First-principles data

## YSeF [P4/nmm], (100) surface, 11.5 Å film
r2SCAN+D3(BJ)-ATM results
EA: 3.5 eV

## Ta2VO6 [P42/mnm], Se substituting for O (site 2 of 2), 1 in 24
PBEsol+DMFT results
remark: not the ground state
largest lasting magnetic moment of any d shell in the paramagnetic regime: 2.924 Bohr magnetons
highest instantaneous on-site magnetic moment of the d electrons: 3.013 Bohr magnetons

## Ag₂Ga₃Al₆ [R3̄m], gallium-site cadmium (site 1 of 2), substituted fraction x = 1/12
PBEsol results
substitution energy E_sub: 0.4 eV

## Bi₂Sb₄SeTe₈ [Cm]
PET-OMat-S+D3(BJ) (machine-learned potential) results
shear modulus (VRH average): 17.06 GPa
polycrystalline Young's modulus (Hill): 43.61 GPa
Poisson's ratio (Voigt–Reuss–Hill average): 0.278

## Nb₃Si₂ [P4/mbm], (100) facet, t_film = 13.4 Å
r2SCAN results
surface formation energy: 2.6 J/m2

## Ge9C [R3m], (11-20) surface, 7.8 Å film
r2SCAN results
EA: 4.6 eV

## SrCa2LaIr [P2/m], Pt substituting for Ir, 1 in 6
BEEF-vdW results
average DOS within approximately ±0.4 eV of the Fermi level: 0.764 states/eV per atom

## Hf₄GaSnN₂ [P6̄m2], neutral hafnium antisite on the gallium site, 32 atoms per supercell, pure elements as reference
HSE06 results
remark: doubtful: it includes the strain energy of another functional's geometry
energy of formation: 1.6 eV

## Ir₂Rh [P4/mmm], (101) facet, t_film = 10.5 Å
PBEsol results
average DOS within approximately ±0.2 eV of the Fermi level: 1.173 states/eV per atom

## In₂AlP₃ [Cmc2₁], (010) facet, t_film = 10.5 Å
HSE06 results
EA: 3.6 eV

## β-MgMoO₄, magnesium-site copper (site 1 of 2), substituted fraction x = 1/4
PBEsol results
cell spin magnetic moment: 1 Bohr magnetons
largest single-site spin moment (m_max): 0.626 Bohr magnetons

## YbNi₂B₂C [I4/mmm], (100) facet, t_film = 6.9 Å
MS0 results
average DOS within approximately ±0.2 eV of the Fermi level: 0.300 states/eV per atom

## Rb₂PoBr₆ [Fm3̄m]
PBEsol results
CBM effective mass: 0.37 m_e

## Li₂TlAsS₄ [I4̄2m]
r2SCAN results
unit-cell edge length a: 6.634 angstrom
unit cell dimension c: 8.245 angstrom

## Sc₄IrAl₃ [Pmmm], neutral scandium vacancy defect (next to 6 Al, 2 Ir and 6 Sc), periodic cell with 32 atoms
r2SCAN results
average DOS within approximately ±0.4 eV of the Fermi level: 0.427 states/eV per atom

## Hg₂GePbP₄ [I4̄]
LDA results
volume per atom: 24 A^3/atom

## Mg₄La₅Al [P4/mmm]
PBEsol results
c33: 49.02 GPa
c44: 39.99 GPa
Poisson's ratio (Voigt–Reuss–Hill average): 0.267

## KIrSe2 [R-3m]
r2SCAN results
theoretical electronic band gap: 1.2 eV

## ZnSiO₃ ilmenite, zinc-site tantalum, substituted fraction x = 1/8
r2SCAN results
substitution energy E_sub: 2.6 eV

## Y₅Ru₂Au [Fmmm]
optB88-vdW results
average DOS within approximately ±0.4 eV of the Fermi level: 0.806 states/eV per atom

## ZrCoSi [P2₁/m], (010) facet, t_film = 5.7 Å
PBEsol results
surface formation energy: 2.7 J/m2

## MgSe2 [C2/m]
PBEsol results
ΔHf: -0.7 eV per atom

## Ti6Ga2N [P4/mmm], neutral N vacancy, 36-atom cell, from the pure elements
r2SCAN results
energy of formation: 4.0 eV

## Cd₃Hg₂SeTe₄ [R3m], (112̄0) facet, t_film = 6.8 Å
N12-SX results
theoretical electronic band gap: 1.8 eV